Calculated properties

compound  space group  case  theory  remark  result
lanthanum copper fluoride LaCu2F6  C2/m, No. 12  (0 1 0)-oriented surface, 6.1 Å film  r2SCAN  -  mean distance to the nearest neighbour 1.969 Å; distance between the film's outermost nuclei 5.674 Å; shortest distance between two atoms 1.855 Å
PtSeTe  P2_1/m, No. 11  -  r2SCAN  -  density of states within about 0.4 eV of the Fermi level 0.323 states/eV per atom
yttrium bismuth copper oxide Y2BiCu3O6  C2/m, No. 12  -  PBEsol  doubtful  hole mass (harmonic mean over directions) 1.775 m_e
Ga2Al3BAs6  Cm  neutral Ga interstitial, 72-atom cell  PBEsol  -  calculated gap between filled and empty levels 0.172 eV
cadmium mercury zinc sulfide Cd3HgZn3S7  R3m, No. 160  neutral F_i defect, 42-atom cell  r2SCAN  -  calculated widest gap near the Fermi level 1.315 eV; calculated gap between filled and empty levels 0.000 eV
Ta2MoPd intermetallic  P4/mmm, No. 123  (1 1 0)-oriented surface, 4.6 Å film  HSEsol  -  calculated band gap 0.00 eV
Mn9SiGe2  P-3m1, No. 164  -  LDA  -  calculated band gap 0.00 eV
bismuth telluride Bi3Te4  R-3m, No. 166  2D sheet, 2 layers  rev-vdW-DF2  -  work function 4.51 eV